DFT results

r2SCAN ΔSCF on r2SCAN+rVV10 geometries predicts that a surface Ni atom (bonded to 6 Al and 3 Ni, and to C of the adsorbate; level with the adsorbate-free surface's top heavy atom; one of 2 alike) beside intact adsorbed CF on bare NiAl(110) surface (θ = 1.08 nm⁻²) (remark: its lab check passed, but had no case like this; at best metastable, as a reacted form is lower) has a core-level Ni 2p3/2 binding energy (from the Fermi level, calibrated to one measured line) of 852.86 eV, a core-level Ni 2p3/2 binding-energy shift (relative to the substrate's own line) of -0.02 eV, an initial-state part of the Ni 2p3/2 shift (relative to the substrate's own line) of 0.07 eV and a final-state (screening) part of the Ni 2p3/2 shift (relative to the substrate's own line) of -0.09 eV. RPBE ΔSCF on r2SCAN+rVV10 geometries gives a surface Ni atom (bonded to 5 Si, and to I of the adsorbate; level with the adsorbate-free surface's top heavy atom) beside reacted SiH2I2 (split into SiH2 (on Ni and Si), I (on Ni) and I (on Si)) on bare Pnma-NiSi(010) (shortest cell edge along b) (θ = 0.89 nm⁻²) (remark: its lab check passed, but had no case like this; the thin slab distorts; the surface is metastable, as it has a lower form; its calibration, in a metal, may not carry over; other products may be lower) a core-level Ni 2p3/2 binding energy (from the Fermi level, calibrated to one measured line) of 852.66 eV.